Simulation summary

crystal  symmetry  theory  energy relative to the composition-weighted average of CdBe2S3 and CdBe2Se3 in their Cc forms [meV atom⁻¹]
monoclinic Be2CdS2Se  Cc, #9  DFT-r2SCAN  17.52